Calculated properties

crystal; case; method; result
layered hexagonal (held flat) ZnO with Hf on 2.08% of the cation sites and compensating vacancies on 2.08% of the cation sites; stress-free, one quasi-random Zn46HfO48 cell; r2SCAN+rVV10; "average Bader charge per Zn atom 1.31 e; average Bader charge per Hf atom 2.61 e; average Bader charge per O atom -1.31 e"
Cd-substituted ZnS in the rocksalt structure (Cd cation-site fraction 41.7%); relaxed lattice parameters and positions (zero stress), one Zn28Cd20S48 SQS, no configurational averaging; r2SCAN+rVV10; "average Bader charge per Zn atom 1.00 e; average Bader charge per Cd atom 1.00 e; average Bader charge per S atom -1.00 e"